Crystal; Space group; Case; Functional; Average electron effective mass [m₀]
GeO₈Si₃; Pmmm; +2.4% biaxial strain in the (001) plane, other dimensions held; DFT-PBEsol; 0.37